r²SCAN predicts that monoclinic La2 Lu1 O6 Sc1 (space group Pm) (remark: doubtful) has a hole mass (harmonic mean over directions) of 2.646 m_e.

LDA predicts that a free-standing 2D crystal of SnS (stannous sulfide) (+0.75% biaxial strain in its plane) has a hole mass (harmonic mean over directions) of 0.167 m_e.

LDA predicts that tetragonal Pb2ZrTiO6 (lead zirconate titanate 50/50) (space group I4/m) (+3% biaxial strain in the (001) plane, other dimensions held) has a hole mass (harmonic mean over directions) of 0.636 m_e, an energy relative to the unstrained cell of 26.48 meV/atom and a mean in-plane stress, positive in tension of 10.83 GPa.

r2SCAN+D3(BJ) gives 8H-carborundum (-3% uniaxial strain along [0001]) a hole mass (harmonic mean over directions) of 0.512 m_e, an energy relative to the unstrained cell of 17.21 meV/atom and a uniaxial stress, positive in tension of -18.18 GPa. As measured, unstrained SiC (alpha, wurtzite, P63mc) has a hole mass of 1 m_e (300 K).